Simulation summary

Compound & Space group & Case & Functional & Remark & Result & measured \\
\hline
NaGeP & P6$_3$mc & - & HISS & - & calculated minimum direct energy gap 2.269 eV & - \\
PbCdZn$_2$Se$_4$ & I$\bar{4}$ & - & HSE06 hybrid DFT & - & calculated minimum direct energy gap 2.531 eV & - \\
Al2BP2As & P3m1 & (11-20) surface, 9.2 Å film & r2SCAN meta-GGA & - & calculated minimum direct energy gap 1.022 eV & - \\
NaRhS2 & P-3m1 & - & rSCAN & - & calculated minimum direct energy gap 1.333 eV & - \\
Ra$_2$SrPo$_3$ & P$\bar{3}$m1 & (10$\bar{1}$0) slab, t$_{film}$ = 13.1 Å & HSE06 hybrid DFT & doubtful: the cell's symmetry or starting geometry may have kept it from a lower structure & calculated minimum direct energy gap 1.157 eV & - \\
Y2Se3 & Fddd & (001) surface, 12.1 Å film & DFT-LDA & - & calculated minimum direct energy gap 1.705 eV & - \\
ScAlO3 & P21/m & (010) surface, 6.5 Å film & HSE12s & - & calculated minimum direct energy gap 5.284 eV & - \\
HfNiSi & R$\bar{3}$m & - & HSE06 hybrid DFT & - & calculated minimum direct energy gap 0.446 eV; hole conductivity effective mass (directional harmonic mean) 0.893 m_e & - \\
BaMg$_2$Bi$_2$ & I4/mmm & (101) slab, t$_{film}$ = 17.6 Å & GGA-PBEsol & - & calculated minimum direct energy gap 0.491 eV & - \\
Bi$_2$O$_3$ (bismuth(III) oxide) & Pbcn & - & HISS & - & calculated minimum direct energy gap 3.586 eV & Bi2O3 (β, tetragonal, P-421c): band gap = 2.58 eV \\
CsK2At3 & P-3m1 & - & HSE06 hybrid DFT & - & calculated minimum direct energy gap 3.865 eV & - \\
HgPb$_2$Br$_4$ & C2/m & (110) slab, t$_{film}$ = 8.4 Å & r2SCAN meta-GGA & - & calculated minimum direct energy gap 2.997 eV & - \\